We ran r2SCAN+U on Ga1 Ir1 Mn1 O6 (C2/c) and found that its n(Ir 5d) per atom summed over filled states is 6.1, its occupied Ir 5d band center relative to the valence band maximum is -4.83 eV, its n(O 2p) per atom summed over filled states is 4.9 and its occupied O 2p band center relative to the valence band maximum is -3.70 eV.

We ran DFT-r2SCAN on Ca1 Pt2 Sb2 (P2₁/m) and found that its n(Pt 5d) per atom summed over filled states is 9.2, its occupied Pt 5d band centre relative to EF is -3.70 eV, its n(Sb 5s) per atom summed over filled states is 1.7, its occupied Sb 5s band centre relative to EF is -9.97 eV, its n(Sb 5p) per atom summed over filled states is 3.6 and its occupied Sb 5p band centre relative to EF is -3.97 eV.

We ran r2SCAN+U on Fe1 O6 Ti1 W1 (P4₂nm) and found that its n(O 2p) per atom summed over filled states is 4.9 and its occupied O 2p band center relative to the valence band maximum is -4.08 eV.

When Ga4 Mn1 Se8 Zn1 (C2) is calculated with r2SCAN+rVV10, the n(Zn 3d) per atom summed over filled states is 10, the occupied Zn 3d band center relative to the valence band maximum is -6.46 eV, the n(Mn 3d) per atom summed over filled states is 5.3, the occupied Mn 3d band center relative to the valence band maximum is -2.52 eV, the n(Ga 4s) per atom summed over filled states is 1.0 and the occupied Ga 4s band center relative to the valence band maximum is -7.15 eV.